r2SCAN, quasi-harmonic to first order predicts that Zr6Ta2NbC2N7 [P6_3mc] has a mean linear thermal expansion at 300 K by r2SCAN of 6.2 10⁻⁶/K, a mean linear thermal expansion from 300 to 1000 K by r2SCAN of 7.4 10⁻⁶/K, a mean Grüneisen parameter at 300 K by r2SCAN of 1.87 and a thermal pressure coefficient at 300 K by r2SCAN of 5.16 MPa/K. r2SCANh predicts that Zn2HfSnW2O12 [Pnc2] has a computed band gap of 4.57 eV. r²SCAN predicts that Mn3Zn [P4/mmm] has a density of 6.57 g/cm³, an energy above competing phases of 37 meV/atom, a cohesive energy of 2.82 eV/atom and a states at Fermi level of 0.53 per eV per atom. r²SCAN predicts that Th4PaPt4Cd [P4/m] (remark: the magnetic order is undecided) has a net moment of 0.12 μB per atom. r²SCAN gives Na2MnCr2Se6 [C2/m] (remark: the magnetic order is undecided) a largest atomic moment of 3.38 μB, a magnetisation of 0.43 T and a lead of parallel spins over the best other order of 0.0 meV per magnetic atom. r2SCAN+U gives ZnFeInO4 [P2/m] a computed least direct gap of 2.44 eV. r2SCAN+U gives Zn7FeGaO10 [R3m] a bulk modulus of 163 GPa. r²SCAN predicts that CaCl2F12 [P-3] has a net moment of 0.00 μB per atom.